First-principles data

A Ga atom (bonded to 4 O; 3.65 Å from the defect) at interstitial H (charge +1; as a hydroxyl; nearest metals Zn at 2.5 Å, Zn at 2.5 Å, In at 2.7 Å, Ga at 2.9 Å and Zn at 3.0 Å) in In-Ga-Zn oxide (amorphous, 1:3:6 metal atomic ratio) was studied in LAK on r²SCAN geometries (remark: such values missed their lab check; a learned potential made the glass; the structure isn't a minimum in HSE06), where its quadrupole interaction constant C_Q of the ⁷¹Ga nucleus equals 16.9 MHz.
Within HSE06 on r²SCAN geometries, a Ga atom (bonded to 4 O; 3.91 Å from the defect) at interstitial H (charge -1; as H on metal; nearest metals Ga at 1.5 Å, Ga at 1.9 Å, Ga at 2.9 Å, Ga at 3.2 Å and Ga at 3.3 Å) in glassy Ga2O3 (remark: such values missed their lab check; a learned potential made the glass; usually not the lowest form at this charge; the sign means little, as η is near 1) is found to have a quadrupole interaction constant C_Q of the ⁷¹Ga nucleus of -18.0 MHz.